Computed values

Ag2Al2SeS3 (C2) | r²SCAN+SOC | SOC-corrected r2SCAN band gap 2.28 eV
hafnium fluoride HfF4 (#14) | r²SCAN+SOC | SOC-corrected r2SCAN band gap 7.07 eV